DFT results

ωB97M-V//ωB97X-D3(BJ) gives gaseous Ta(NtBu)Cl (name: (tert-butylimido)chlorotantalum) (remark: spin-contaminated) a proportion of Ta 6s character in the vertically ionised molecular orbital of 47 %, a proportion of Ta 5d character in the vertically ionised molecular orbital of 43 %, a share of the vertical-ionization hole orbital not accounted for by the isolated atoms' occupied shells of 5 % and a r<sub>rms</sub> (ionized orbital, vertical ionization) of 1.6 Å.

r2SCAN+rVV10 predicts that atomic H adsorbed on bare anatase TiO2(101) (coverage 0.86 per nm²) (remark: a self-trapped state could be lower; the gap nearly closes, so it's sensitive to the cell and method) has a Bader net charge on the adsorbed molecule or its fragments of 0.61 e, a ΔE<sub>vac</sub> on adsorption of -0.49 eV and an absolute Hirshfeld spin moment of the adsorbate of 0.00 μ_B.

r2SCAN + T-matrix and Boltzmann transport gives gold on a lattice site in alpha-germanium (q = -1, n<sub>def</sub> = 1 × 10²⁰ cm⁻³, no scattering by free carriers) (remark: this method missed its lab check on dopants that give free carriers; rough, as its electronic state depends on the k-points; sensitive to a small gap between the defect's levels) a k<sub>L</sub> (T = 200 K) of 27.0 W m⁻¹ K⁻¹, a k<sub>L</sub> (T = 400 K) of 17.8 W m⁻¹ K⁻¹ and a k<sub>L</sub> (T = 600 K) of 13.5 W m⁻¹ K⁻¹.

harmonic transition-state theory on optB88-vdW//rev-vdW-DF2 predicts that the reaction Rh(acac)(CO)2* + H* → Rh(CO)2* + Hacac* on Rh(111) precovered with 5.1 H per nm² (1.57 nm² cell, Hacac: acetylacetone (enol), acac: acetylacetonate) (remark: the same calculation in rev-vdW-DF2 missed its lab check on clean surfaces' barriers; the barrier may be too low, as DFT didn't follow the whole path; DFT didn't follow the whole path; may be too fast, as any rise to the separated fragments isn't counted) has a log10 of the forward rate constant in site⁻¹ s⁻¹ at 200 °C and unit coverages of -2.4, a log10 of the forward rate constant in site⁻¹ s⁻¹ at 300 °C and unit coverages of 0.3 and a log10 of the forward rate constant in site⁻¹ s⁻¹ at 400 °C and unit coverages of 2.2.